## Zr5Ga3, (101) slab, ca. 7 Å thick, outermost gallium exchanged for silicon
hybrid DFT (HSE06) results
computed energy band gap: 0.00 eV

## CsLiSnCl6 (P312)
sX-LDA results
computed energy band gap: 4.11 eV